| formula | space group | system | method | theoretical band gap [eV] |
|---|---|---|---|---|
| Na4LiF5 | I4/mmm | (001)-plane biaxial strain: +2% | PBEsol | 5.78 |
| In6Ga2Se5S3 | Pm | (001)-plane biaxial strain: -0.8% | PBE+D3(BJ) | 0.71 |